## Cd3SnTe4 [I-42m, no. 121]
r2SCAN+SOC results
remark: doubtful
electron effective mass m*: 0.27 m₀

## Ga2CO [R-3m, no. 166]
HSE06 results
remark: doubtful: the gap is so narrow that the bands may be inverted
electron effective mass m*: 0.16 m₀